With DFT (PBEsol), we obtain for In<sub>2</sub>Ga<sub>2</sub>N<sub>3</sub>Sb in R3m (remark: without LO-TO splitting) a maximum zone-center phonon frequency (no LO-TO splitting) of 603 cm⁻¹.